- C19H21NO3 (space group P1): r2SCAN + SOC electronic band gap at the r2SCAN+SOC level 4.18 eV
- Hg(HF2)2 (space group Fddd): r2SCAN + SOC electronic band gap at the r2SCAN+SOC level 3.04 eV
- AgTcO4Br (space group C2/m): r2SCAN + SOC electronic band gap at the r2SCAN+SOC level 0.83 eV
- AgGaI3Br (space group P1): r2SCAN + SOC electronic band gap at the r2SCAN+SOC level 2.59 eV